[r2SCAN+rVV10] Ga2TeS (R3m), at 1 GPa: calculated direct band gap = 0.856 eV